Computed values

| crystal | system | theory | remark | effective coordination number of Ga | average length of bonds to Ga [Å] | effective coordination number of Fe | average length of bonds to Fe [Å] | effective coordination number of N | average length of bonds to N [Å] |
|---|---|---|---|---|---|---|---|---|---|
| rock salt GaN with Fe on 8.33% of the cation sites | stress-free, one quasi-random Ga44Fe4N48 cell | r²SCAN+rVV10 | an electronic state is unsure | 6.0 | 2.105 | 6.0 | 2.133 | 6.0 | 2.107 |